Simulation summary

RbMgIrCl6 (rubidium magnesium iridium chloride) in P312 | r²SCAN | cell length a: 6.290 Å | lattice parameter c: 7.460 Å
intermetallic WAl5 in P6_322, Mo atom occupying a W lattice site, 1 of 6 replaced | r²SCAN | cell length a: 4.871 Å | lattice parameter c: 8.826 Å | average distance from the dopant site to its 12 nearest neighbors: 2.773 Å | relative change in volume per atom: 0.025 %
ordered AlP0.25As0.25Sb0.5 in I-4, Be atom occupying an Al lattice site, 1 of 16 replaced | r²SCAN | cell length a: 5.841 Å | lattice parameter c: 11.66 Å | average distance from the dopant site to its 4 nearest neighbors: 2.383 Å | relative change in volume per atom: -1.569 %
Sr2GaTe4 (strontium gallium telluride) in P2_1/m | r²SCAN | cell length a: 8.031 Å | length of lattice vector b: 6.649 Å | lattice parameter c: 9.361 Å | theoretical density: 5.246 g/cm3 | mean distance to the closest neighbouring atom: 2.837 Å | conventional unit cell angle β: 106.9 deg
Ba2ScAgO4 (barium scandium silver oxide) in P4/mmm, Ca atom occupying a Sc lattice site, 1 of 4 replaced | r²SCAN | cell length a: 4.173 Å | lattice parameter c: 8.487 Å | average distance from the dopant site to its 6 nearest neighbors: 2.236 Å | relative change in volume per atom: 3.081 %
Ca2Pd6Si in R-3m | GGA-PBEsol | cell length a: 5.923 Å | lattice parameter c: 15.14 Å | theoretical density: 8.085 g/cm3 | mean distance to the closest neighbouring atom: 2.444 Å | shortest interatomic distance: 2.293 Å
Ba2ScZrO6 in Fm-3m, Hf substituting for Zr, 1 in 4 | r²SCAN | cell length a: 8.383 Å | average distance from the dopant site to its 6 nearest neighbors: 2.081 Å | relative change in volume per atom: -0.237 %
intermetallic YHfCu4 in P4/mmm, Ag atom occupying a Cu lattice site (10-fold site), 3.12% Ag doping | r²SCAN | cell length a: 3.361 Å | lattice parameter c: 8.609 Å | average distance from the dopant site to its 10 nearest neighbors: 2.809 Å | relative change in volume per atom: 0.809 %